{"compound": "NbPt2", "space_group": "I4/mmm", "method": "PBEsol", "lowest q = 0 optical phonon frequency ν_opt (minus sign if imaginary) [cm-1]": 111.5}
{"compound": "InSb (indium(III) antimonide)", "space_group": "Cmcm", "system": "Mn atom occupying an In lattice site (Mn_In) (site 1 of 2), doped with 8.33% manganese", "method": "r2SCAN", "lattice constant a [Å]": 6.069, "b [Å]": 6.099, "cell length c [Å]": 18.42, "⟨d⟩ from the doped site to its 8 NNs [Å]": 3.266, "volumetric strain based on volume per atom [%]": -1.102}
{"compound": "CuSbSe", "space_group": "P213", "system": "Sn atom occupying a Sb lattice site (Sn_Sb), 1/8 substitution", "method": "LDA", "remark": "doubtful: it includes the strain energy of another functional's geometry", "substitution energy [eV]": -0.5}
{"compound": "Al2CuPd", "space_group": "Fm-3m", "system": "(110) facet, film thickness 10.6 Å", "method": "r2SCAN", "specific surface energy [J m⁻²]": 1.2}
{"compound": "Sn2Cu3Co3", "space_group": "Pmmm", "method": "BEEF-vdW", "remark": "doubtful", "net magnetization [μB per atom]": 0.2}
{"compound": "PdPtFeV", "space_group": "I-4m2", "method": "vdW-DF2", "remark": "doubtful", "net magnetization [μB per atom]": 0.3}
{"compound": "CoRu5Nb3Ta", "space_group": "Cm", "method": "GAM", "density of states N(E) averaged over approximately E_F ± 0.4 eV [states/eV per atom]": 0.674}
{"compound": "Ir5Al6", "space_group": "C2/m", "system": "Zn substituting for Al (12-fold site), 1 in 18", "method": "HISS", "density of states N(E) averaged over approximately E_F ± 0.4 eV [states/eV per atom]": 0.175}
{"compound": "MnWO4 (manganese(II) tungstate)", "space_group": "Cmcm", "system": "neutral Mn monovacancy (V_Mn), pure-element reservoirs, 36-atom supercell", "method": "r2SCAN", "remark": "not the ground state", "energy of formation [eV]": 3.7}
{"compound": "Lu3YbO4Cl4", "space_group": "Pm", "method": "r2SCAN-L", "remark": "doubtful: it includes the strain energy of another functional's geometry", "mixing energy relative to YbOCl and LuOCl in the R-3m structure [meV atom⁻¹]": -0.112}
{"compound": "molybdenite (molybdenum disulphide)", "space_group": "P63/mmc", "system": "Pt atom occupying a Mo lattice site (Pt_Mo), 1/8 substitution", "method": "MS-B86bl", "remark": "doubtful: it includes the strain energy of another functional's geometry", "substitution energy [eV]": 4.5}
{"compound": "Mg4BaGe2Si", "space_group": "P4/mmm", "system": "neutral Ge monovacancy (V_Ge), pure-element reservoirs, 32-atom supercell", "method": "AM05", "remark": "doubtful: it includes the strain energy of another functional's geometry", "energy of formation [eV]": 1.8}